Computed values

Within HSE06, the (11-20) face of rhombohedral aluminium carbide (8.4 Å thin film) is found to have a calculated band gap of 1.66 eV. In experiments on bulk Al4C3 (R-3m), the band gap is 2.0 eV (approximate value). Within HSE06@PBE, Ir2SbAsS2 (P2_1) is found to have a calculated band gap of 2.02 eV.